DFT results

- (01-12) surface of α-AlF3 at its hexacoordinate site, reaction Al* + pyridine(g) → Al(py)* (py = pyridine) at a top Al atom (originally bonded to 6 F), 1.92 nm² surface cell: HSE06-D3(BJ)//r²SCAN+rVV10 (remark: not checked against measurements; a state may be metastable) energy of reaction for ligand uptake -1.83 eV